DFT results

When CrAsS4 (C2/m, #12) (initial symmetry C2/m, configuration 1) is calculated with r2SCAN meta-GGA, the magnetic moment is 0.50 μB/atom.

When ScTiN (P-6m2, #187) (10 GPa) is calculated with PET-OMat-S (machine-learned potential), the mean atomic volume is 13.1 Å³ per atom.

When Mg2TaO3 (P-3m1, #164) is calculated with PET-OMat-S (machine-learned potential), the mean atomic volume is 10.0 Å³ per atom.

We ran r2SCAN meta-GGA on Ni2AuSn4 (R-3m, #166) (+1.2% biaxial strain parallel to (11-20)) and found that its DOS within ~0.2 eV of EF is 0.365 states/eV per atom, its energy difference ΔE with respect to the unstrained lattice is 2.990 meV per atom and its half-trace of the in-plane stress tensor (compression negative) is 1.960 GPa.

When Ba2In5Al3 (P-4m2) (at 1 GPa) is calculated with DFT (PBEsol) (remark: doubtful), the DOS within ~0.2 eV of EF is 0.268 states/eV per atom.

We ran r2SCAN meta-GGA on ordered Ba0.75Ca0.25Te (P4/mmm, #123) and found that its c13 is 10.36 GPa, its c33 is 76.56 GPa, its c44 is 12.98 GPa, its VRH Poisson's ratio is 0.253, its vL (polycrystal) is 3.449 km s⁻¹ and its S-wave velocity of the polycrystalline material is 1.984 km s⁻¹.

When FeC6Sn2N6 (P-3, #147) is calculated with r2SCAN+rVV10, the mean atomic volume is 15.3 Å³ per atom.

We ran r2SCAN+D3(BJ) on K2I3BrF2 (I4mm) and found that its me* is 0.39 m_e.

We ran r2SCAN meta-GGA on Y7Ir2Te2 (Imm2, #44) (+0.5% biaxial strain parallel to (010)) and found that its calculated band-gap energy is 0.00 eV.

When RuIr8 (I4/mmm, #139) (uniaxial strain ∥ [100]: +3%) is calculated with r2SCAN meta-GGA, the c lattice constant is 3.804 Å, the calculated density is 20.95 g/cm³, the mean nearest-neighbor separation is 2.699 Å, the shortest Ru–X distance (X in the first shell) is 2.704 Å, the longest Ru–neighbour distance in the first coordination sphere is 2.781 Å and the average lateral strain is -0.678 %.

When CoZr4N5 (I4/m) (spins alternating (001) planes) is calculated with DFT (PBEsol), the magnetic moment is 0.00 μB/atom.

When PtPd3Ni2Si3 (Amm2, #38) is calculated with PET-OMat-S (machine-learned potential), the mean atomic volume is 13.4 Å³ per atom.

We ran DFT-LDA on LaRuPbSi (P21/m) and found that its DOS within ~0.2 eV of EF is 0.437 states/eV per atom.

When GaAs5 (Cc, #9) (6 GPa) is calculated with rev-vdW-DF2, the mean atomic volume is 19.4 Å³ per atom.

When BaCaTiSe4 (P21/m, #11) is calculated with DFT (PBEsol), the E_form is -1.60 eV atom⁻¹.

When Fr3KBr4 (Cmmm, #65) (uniaxial strain ∥ [010]: +1.5%) is calculated with r2SCAN meta-GGA, the mean atomic volume is 48.6 Å³ per atom.